Calculated properties

## In2AlP3 [Pm, monoclinic], neutral P vacancy (V_P) (site 6 of 6), pure-element reservoirs, 24-atom supercell
LDA results
remark: doubtful: it includes the strain energy of another functional's geometry
energy of formation: 3.20 eV

## Pd4Sn [Fdd2], neutral Pd-on-Sn antisite, 30-atom cell, Pd-rich
PET-MAD-S 1.6 (machine-learned potential) results
energy of formation: 0.17 eV

## Ti5Al11 [P4mm], neutral Ti vacancy (site 4 of 5), 32-atom cell, Ti-rich
HSE06 results
remark: doubtful: it includes the strain energy of another functional's geometry
energy of formation: 2.03 eV

## ScIn2Al2N5 [Cm, monoclinic], neutral Sc-on-Al antisite defect (Sc_Al) (site 2 of 2), pure-element reservoirs, 30-atom supercell
HSE06 results
remark: doubtful: it includes the strain energy of another functional's geometry
energy of formation: -1.86 eV

## CuTiO3 [P-1, triclinic], neutral Ti vacancy (V_Ti), pure-element reservoirs, 30-atom supercell
PET-OMat-S+D3(BJ) (machine-learned potential) results
energy of formation: 10.77 eV

## NpAsS [P4/nmm, tetragonal], neutral H in an interstitial position (H_i), pure-element reservoirs, 24-atom supercell
LDA results
remark: doubtful: it includes the strain energy of another functional's geometry
energy of formation: 0.73 eV

## VRh7 [Fm-3m, cubic], neutral vanadium vacancy (Vac_V), 32-site supercell, μ_Rh at the Rh-rich limit
HSE06 results
remark: doubtful: it includes the strain energy of another functional's geometry
energy of formation: 0.62 eV

## Cu2Bi5O12 [C2/m, monoclinic], neutral Bi vacancy (V_Bi) (site 2 of 3), pure-element reservoirs, 38-atom supercell
HSE06 results
remark: doubtful: it includes the strain energy of another functional's geometry
energy of formation: 5.17 eV

## Nb2RuIr9 [P4/mmm, tetragonal], neutral Nb vacancy (V_Nb), pure-element reservoirs, 48-atom supercell
r2SCAN+SOC results
remark: doubtful: it includes the strain energy of another functional's geometry
energy of formation: 3.80 eV

## LaSc2BiO6 [Pmm2, orthorhombic], neutral Sc vacancy (V_Sc), pure-element reservoirs, 30-atom supercell
SevenNet-l3i5 (machine-learned potential) results
energy of formation: 11.48 eV

## Sc5Pd2As [Fmmm, orthorhombic], neutral Sc vacancy (V_Sc) (11-fold site), pure-element reservoirs, 32-atom supercell
r2SCAN results
energy of formation: 2.24 eV

## Zr8N2O [C2/m, monoclinic], neutral N vacancy (V_N), pure-element reservoirs, 33-atom supercell
HSE06 results
remark: doubtful: it includes the strain energy of another functional's geometry
energy of formation: 4.39 eV